First-principles data

8-formula-unit CaTiO₃ perovskite supercell with 1 Zn substituted for Ca, σ = 0, Pm, pseudocubic a ≤ b ≤ c, monodomain, 0 K, clamped (fixed-strain) response
functional: r²SCAN+rVV10 with PBEsol's Born charges and ε∞
remark: this method missed its lab check; the perovskite cell's tilts and polarity may come from its cation order; the cell is polar, so this may be a frozen ferroelectric's response; r2SCAN+rVV10 overestimates undoped CaTiO3's permittivity
dielectric constant along a between fields of ±1 MV/cm: 118
electric-field-induced polarisation at 1 MV/cm along the stiffer of the ±a directions: 7.74 μC cm⁻²
energy storage density (ESD) at 1 MV/cm in the stiffer of the ±a directions: 3.54 J/cm³
dielectric polarisation induced along a by a 1 MV cm⁻¹ field in the higher-permittivity sense: 12.95 μC cm⁻²
a-axis stored energy density U at 1 MV/cm for the softer polarity: 6.77 J/cm³

perovskite BaTiO₃ with 1 substitutional W_Ti and 1 V_Ba in 8 formula units, lowest-energy arrangement found, stress-free relaxation, SG R3m, pseudocubic axes chosen so a ≤ b ≤ c, single domain at 0 K with strain fixed
functional: GGA-PBEsol
remark: the same calculation in r2SCAN+rVV10 missed its lab check; seems to include a switch that may be irreversible; the cell is polar, so this may be a frozen ferroelectric's response
large-signal permittivity along c over ±1 MV/cm: 130
polarization change ΔP from 0 to 1 MV/cm along the stiffer of the ±c directions: 5.90 μC cm⁻²
U_stored (1 MV/cm, E ∥ c, stiffer polarity): 2.55 J/cm³
induced dipole moment per unit volume at 1 MV/cm along +c or −c, whichever is dielectrically softer: 17.02 μC cm⁻²
stored energy density at 1 MV/cm along c (softer field polarity): 7.92 J/cm³

8-formula-unit SrZrO₃ perovskite supercell with 6 Hf substituted for Zr, one stress-free quasi-random supercell, space group: P21/m, pseudocubic axes: a ≤ b ≤ c, single domain, temperature: 0 K, strain: fixed
functional: GGA-PBEsol
remark: not checked against measurements
dielectric constant along a between fields of ±1 MV/cm: 33.5
Pa(1 MV/cm) − Pa(0): 2.87 μC cm⁻²
energy storage density (ESD) for a field of 1 MV/cm parallel to a: 1.44 J/cm³

(Mg, Sb) co-doped anatase TiO₂ (1 Mg_Ti + 2 Sb_Ti in 16 f.u.), lowest-energy arrangement identified, zero stress, space group C2, ideal anatase setting with a ≤ b, monodomain, clamped (constant-strain) response at 0 K
functional: DFT-LDA
remark: the same calculation in r2SCAN+rVV10 missed its lab check
effective dielectric constant along the b axis over a ±1 MV/cm field range: 40.6
polarisation response to a 1 MV/cm field along b, in the less polarisable sense: 3.50 μC cm⁻²
energy-storage density W at E = 1 MV/cm (E ∥ b, stiffer polarity): 1.74 J/cm³
induced dipole moment per unit volume at 1 MV/cm along the dielectrically softer sense of b: 3.51 μC cm⁻²
energy storage density at 1 MV/cm along b, in the softer direction: 1.75 J/cm³

Sn-alloyed RP Sr₄Ti₃O₁₀ (2 Ti → Sn per 2 f.u.), lowest arrangement found, stress-free, space group Cmce, the ideal Ruddlesden-Popper cell's axes a ≤ b, single domain at 0 K and fixed strain
functional: r²SCAN+rVV10 with PBEsol's Born charges and ε∞
remark: this method missed its lab check; the Ruddlesden-Popper cell can't hold tilts that may lower it; functionals give different space groups
effective dielectric constant along the b axis over a ±1 MV/cm field range: 102
change in polarization along b on applying 1 MV/cm: 8.92 μC cm⁻²
charged energy density for a b-axis field of 1 MV/cm: 3.73 J/cm³

8-formula-unit perovskite CaTiO₃ cell containing 1 Zn and 2 Nb in place of Ti atoms, lowest-energy configuration found, zero stress, space group P1, pseudocubic axes a ≤ b ≤ c, single-domain response at 0 K and constant strain
functional: GGA-PBEsol
remark: the same calculation in r2SCAN+rVV10 missed its lab check; the cell is polar, so this may be a frozen ferroelectric's response; r2SCAN+rVV10 overestimates undoped CaTiO3's permittivity
effective dielectric constant along the b axis over a ±1 MV/cm field range: 157
polarisation response to a 1 MV/cm field along b, in the less polarisable sense: 12.26 μC cm⁻²
energy-storage density W at E = 1 MV/cm (E ∥ b, stiffer polarity): 4.66 J/cm³
induced dipole moment per unit volume at 1 MV/cm along the dielectrically softer sense of b: 15.36 μC cm⁻²
energy storage density at 1 MV/cm along b, in the softer direction: 4.33 J/cm³

(Er, Ta) co-doped anatase TiO₂ (1 Er_Ti + 1 Ta_Ti in 16 f.u.), lowest-energy arrangement identified, zero stress, space group P1, ideal anatase setting with a ≤ b, monodomain, clamped (constant-strain) response at 0 K
functional: DFT-LDA
remark: the same calculation in r2SCAN+rVV10 missed its lab check; the cell is polar, so this may be a frozen ferroelectric's response
effective dielectric constant along the b axis over a ±1 MV/cm field range: 56.8
polarisation response to a 1 MV/cm field along b, in the less polarisable sense: 4.90 μC cm⁻²
energy-storage density W at E = 1 MV/cm (E ∥ b, stiffer polarity): 2.43 J/cm³
induced dipole moment per unit volume at 1 MV/cm along the dielectrically softer sense of b: 4.99 μC cm⁻²
energy storage density at 1 MV/cm along b, in the softer direction: 2.49 J/cm³

perovskite SrZrO3 with 2 Hf for Zr in 8 formula units, one quasi-random cell, stress-free, space group P21/m, pseudocubic axes a ≤ b ≤ c, single domain at 0 K and fixed strain
functional: GGA-PBEsol
remark: not checked against measurements
dielectric constant along a between fields of ±1 MV/cm: 37.3
Pa(1 MV/cm) − Pa(0): 3.22 μC cm⁻²
energy storage density (ESD) for a field of 1 MV/cm parallel to a: 1.61 J/cm³

perovskite SrZrO3 with 1 Ga for Zr and 1 interstitial H in 8 formula units, lowest arrangement found, stress-free, space group P1, pseudocubic axes a ≤ b ≤ c, single domain at 0 K and fixed strain
functional: r²SCAN+rVV10 with PBEsol's Born charges and ε∞
remark: not checked against measurements; the cell is polar, so this may be a frozen ferroelectric's response
large-signal permittivity along c over ±1 MV/cm: 35.7
electric-field-induced polarisation in the c direction at 1 MV/cm: 3.07 μC cm⁻²
ESD at 1 MV/cm along c: 1.53 J/cm³

perovskite BiScO3, stress-free, space group R3c, pseudocubic axes a ≤ b ≤ c, single domain at 0 K and fixed strain
functional: DFT-LDA
remark: not checked against measurements; the cell is polar, so this may be a frozen ferroelectric's response
large-signal permittivity along c over ±1 MV/cm: 40.1
polarization change ΔP from 0 to 1 MV/cm along the stiffer of the ±c directions: 3.26 μC cm⁻²
U_stored (1 MV/cm, E ∥ c, stiffer polarity): 1.60 J/cm³
induced dipole moment per unit volume at 1 MV/cm along +c or −c, whichever is dielectrically softer: 3.67 μC cm⁻²
stored energy density at 1 MV/cm along c (softer field polarity): 1.86 J/cm³

SrHfO₃-based perovskite alloy with 1 Na on the Sr sublattice and 1 F on the O sublattice per 8 formula units, 0 K clamped monodomain response, lowest-energy atomic arrangement found, zero-stress geometry in Pm, axes apc ≤ bpc ≤ cpc
functional: GGA-PBEsol
remark: not checked against measurements
dielectric constant along a between fields of ±1 MV/cm: 29.5
electric-field-induced polarisation at 1 MV/cm along the stiffer of the ±a directions: 2.52 μC cm⁻²
energy storage density (ESD) at 1 MV/cm in the stiffer of the ±a directions: 1.26 J/cm³
dielectric polarisation induced along a by a 1 MV cm⁻¹ field in the higher-permittivity sense: 2.53 μC cm⁻²
a-axis stored energy density U at 1 MV/cm for the softer polarity: 1.27 J/cm³

rutile TiO2 with 2 In for Ti and 2 interstitial H in 8 formula units, lowest arrangement found, stress-free, space group Pm, the ideal rutile cell's axes a ≤ b, single domain at 0 K and fixed strain
functional: DFT-LDA
remark: the same calculation in r2SCAN+rVV10 missed its lab check; undoped rutile TiO2 comes out much too soft
effective dielectric constant along the b axis over a ±1 MV/cm field range: 71.7
polarisation response to a 1 MV/cm field along b, in the less polarisable sense: 5.59 μC cm⁻²
energy-storage density W at E = 1 MV/cm (E ∥ b, stiffer polarity): 2.68 J/cm³
induced dipole moment per unit volume at 1 MV/cm along the dielectrically softer sense of b: 6.94 μC cm⁻²
energy storage density at 1 MV/cm along b, in the softer direction: 3.54 J/cm³

SrTiO₃-based perovskite alloy with 4 Ca on the Sr sublattice and 4 Hf on the Ti sublattice per 8 formula units, single-domain crystal at 0 K modeled by one zero-stress SQS, strain held fixed, space group P1, pseudocubic lattice constants a ≤ b ≤ c
functional: GGA-PBEsol
remark: the same calculation in r2SCAN+rVV10 missed its lab check; the perovskite cell's tilts and polarity may come from its cation order; seems to include a switch that may be irreversible; the cell is polar, so this may be a frozen ferroelectric's response; omits the quantum motion that keeps real SrTiO3 non-polar
dielectric constant along a between fields of ±1 MV/cm: 99.0
electric-field-induced polarisation at 1 MV/cm along the stiffer of the ±a directions: 5.32 μC cm⁻²
energy storage density (ESD) at 1 MV/cm in the stiffer of the ±a directions: 2.49 J/cm³
dielectric polarisation induced along a by a 1 MV cm⁻¹ field in the higher-permittivity sense: 12.04 μC cm⁻²
a-axis stored energy density U at 1 MV/cm for the softer polarity: 4.42 J/cm³

Pb-alloyed RP Sr₄Ti₃O₁₀ (1 Sr → Pb per 2 f.u.), stress-free, space group P1, the ideal Ruddlesden-Popper cell's axes a ≤ b, single domain at 0 K and fixed strain
functional: GGA-PBEsol
remark: the same calculation in r2SCAN+rVV10 missed its lab check; the cell is polar, so this may be a frozen ferroelectric's response
dielectric constant along a between fields of ±1 MV/cm: 185
electric-field-induced polarisation at 1 MV/cm along the stiffer of the ±a directions: 15.47 μC cm⁻²
energy storage density (ESD) at 1 MV/cm in the stiffer of the ±a directions: 5.51 J/cm³
dielectric polarisation induced along a by a 1 MV cm⁻¹ field in the higher-permittivity sense: 17.05 μC cm⁻²
a-axis stored energy density U at 1 MV/cm for the softer polarity: 5.73 J/cm³

(In, Sb) co-doped anatase TiO₂ (1 In_Ti + 1 Sb_Ti in 16 f.u.), lowest-energy arrangement identified, zero stress, space group P1, ideal anatase setting with a ≤ b, monodomain, clamped (constant-strain) response at 0 K
functional: r²SCAN+rVV10 with PBEsol's Born charges and ε∞
remark: this method missed its lab check; functionals disagree on whether it's polar; the cell is polar, so this may be a frozen ferroelectric's response
dielectric constant along a between fields of ±1 MV/cm: 73.3
electric-field-induced polarisation at 1 MV/cm along the stiffer of the ±a directions: 4.93 μC cm⁻²
energy storage density (ESD) at 1 MV/cm in the stiffer of the ±a directions: 2.31 J/cm³
dielectric polarisation induced along a by a 1 MV cm⁻¹ field in the higher-permittivity sense: 7.87 μC cm⁻²
a-axis stored energy density U at 1 MV/cm for the softer polarity: 2.50 J/cm³

8-formula-unit CaTiO₃ perovskite supercell with 1 Cd substituted for Ca, σ = 0, Pm, pseudocubic a ≤ b ≤ c, monodomain, 0 K, clamped (fixed-strain) response
functional: GGA-PBEsol
remark: the same calculation in r2SCAN+rVV10 missed its lab check; the perovskite cell's tilts and polarity may come from its cation order; the cell is polar, so this may be a frozen ferroelectric's response; r2SCAN+rVV10 overestimates undoped CaTiO3's permittivity
dielectric constant along a between fields of ±1 MV/cm: 165
Pa(1 MV/cm) − Pa(0): 14.51 μC cm⁻²
energy storage density (ESD) for a field of 1 MV/cm parallel to a: 6.01 J/cm³

anatase TiO2 with 4 Zn for Ti and 8 Ta for Ti in 12 formula units, lowest arrangement found, stress-free, space group P-1, the ideal anatase cell's axes a ≤ b, single domain at 0 K and fixed strain
functional: r²SCAN+rVV10 with PBEsol's Born charges and ε∞
remark: this method missed its lab check
effective dielectric constant along the b axis over a ±1 MV/cm field range: 25.4
change in polarization along b on applying 1 MV/cm: 2.16 μC cm⁻²
charged energy density for a b-axis field of 1 MV/cm: 1.08 J/cm³

anatase-type TiO₂ containing 1 interstitial Li and 1 Ti-site La for every 16 formula units, lowest-energy arrangement identified, zero stress, space group P1, ideal anatase setting with a ≤ b, monodomain, clamped (constant-strain) response at 0 K
functional: DFT-LDA
remark: the same calculation in r2SCAN+rVV10 missed its lab check; the cell is polar, so this may be a frozen ferroelectric's response
effective dielectric constant along the b axis over a ±1 MV/cm field range: 48.1
polarisation response to a 1 MV/cm field along b, in the less polarisable sense: 4.11 μC cm⁻²
energy-storage density W at E = 1 MV/cm (E ∥ b, stiffer polarity): 2.04 J/cm³
induced dipole moment per unit volume at 1 MV/cm along the dielectrically softer sense of b: 4.22 μC cm⁻²
energy storage density at 1 MV/cm along b, in the softer direction: 2.13 J/cm³

rutile-type TiO₂ with 1 Y on the Ti sublattice and 1 Cl on the O sublattice per 16-formula-unit cell, single-domain Cm phase, lowest-energy configuration sampled, clamped at its stress-free lattice, 0 K, parent rutile axes ordered a ≤ b
functional: GGA-PBEsol
remark: the same calculation in r2SCAN+rVV10 missed its lab check; the rutile cell can't hold a distortion that may lower it; the cell is polar, so this may be a frozen ferroelectric's response; undoped rutile TiO2 comes out much too soft
effective dielectric constant along the b axis over a ±1 MV/cm field range: 117
polarisation response to a 1 MV/cm field along b, in the less polarisable sense: 10.06 μC cm⁻²
energy-storage density W at E = 1 MV/cm (E ∥ b, stiffer polarity): 4.32 J/cm³
induced dipole moment per unit volume at 1 MV/cm along the dielectrically softer sense of b: 10.51 μC cm⁻²
energy storage density at 1 MV/cm along b, in the softer direction: 4.55 J/cm³